Crystal  Symmetry  Case  Method  EA [eV]
low-pressure Mg$_3$BN$_3$ (10$\bar{1}$0)  -  terminated by Mg$_2$N over Mg$_2$B$_2$N$_4$, from the bulk band edges  DFT-HSE06  2.0
HgCd$_2$SeS$_2$ (100)  Cmc2$_1$  terminated by HgSe over CdS, from the bulk band edges  r2SCAN+rVV10  5.1
Cd3ZnSe4  P-43m  (110) surface, ending in CdZnSe2 over Se, from the bulk band edges  r2SCAN+rVV10  4.9
Ca$_5$Sb$_2$As$_2$ (001)  Cmce  terminated by 2 Ca over Sb, from the bulk band edges  r2SCAN+rVV10  2.6
MgAlO(PO$_4$)  P2$_1$/c  (100)-oriented surface, terminated by Mg over O, from the bulk band edges  DFT-r2SCAN  2.9
C$_4$H$_6$HgN$_8$ (001)  I4$_1$/a  terminated by half a plane of Hg over N, 2 N (out of N$_2$H), CN, H (out of N$_2$H), H, H, C, half a plane of Hg and N, from the bulk band edges  r2SCAN+rVV10  3.4
Ba$_3$Si$_2$B$_6$O$_{16}$ (010)  P$\bar{1}$  terminated by Ba over O, from the bulk band edges  DFT-HSE06  -1.3
Mn(PO$_4$)F (10$\bar{1}$)  P$\bar{1}$  terminated by O over PO, from the bulk band edges  r2SCAN+U  7.6
AgMgNiF$_6$ (001)  C2/c  terminated by 3 F over MgNi, from the bulk band edges  DFT-HSE06  8.6
ZnFe$_2$(AsO$_4$)$_2$(OH)$_2$ (011)  P2$_1$/c  terminated by 0.5 H (out of OH) over half a plane of O, half a plane of Zn, half a plane of O, OH$_{0.5}$ (out of OH), FeO, H, O, O, As, O, O, O, Fe and O, from the bulk band edges  DFT-HSE06  3.9
Sr2FeO3F  P4/nmm  (001) surface, ending in F over Sr, from the bulk band edges  DFT-HSE06  0.8
Rb3MnH5  I4/mcm  (101)-oriented surface, half a layer of H termination above H and Rb, from the bulk band edges  DFT-HSE06  1.0